LiFeCr$_{4}$S$_{8}$ in F-43m by r2SCAN → formation energy per atom -1.1 eV/atom
VAu$_{2}$N in Imm2 by r2SCAN → formation energy per atom -0.6 eV/atom
monoclinic WO$_{2}$ in P2$_{1}$/c, NSP calculation by r2SCAN → formation energy per atom -2.1 eV/atom [experiment: WO2 (P21/c): formation enthalpy = -570 kJ/mol, or -1.97 eV/atom (298 K)]
CoMn$_{2}$O$_{5}$ in Pm by r2SCAN+U → formation energy per atom -1.7 eV/atom
Rb$_{3}$Bi$_{2}$CuS$_{5}$ in P2/c by r2SCANh → formation energy per atom -0.9 eV/atom
Pt$_{3}$Ge$_{5}$ in P4/mmm by r2SCAN → formation energy per atom -0.1 eV/atom
AgZrNSe in Pmn2$_{1}$ by r2SCAN → formation energy per atom -1.2 eV/atom
CuHfTaTe5 in C2/m by r2SCAN+rVV10 → formation energy per atom -0.6 eV/atom
Sr2BiFeO6 in Cmc21 by r2SCAN+U → formation energy per atom -2.0 eV/atom
VSb3S6 in P21/m by r2SCAN+rVV10 → formation energy per atom -0.5 eV/atom
Nb$_{2}$VS$_{4}$ in Pbcm by r2SCAN+rVV10 → formation energy per atom -1.4 eV/atom
MgMn$_{3}$Ge$_{2}$ in P4mm by r2SCAN → formation energy per atom -0.2 eV/atom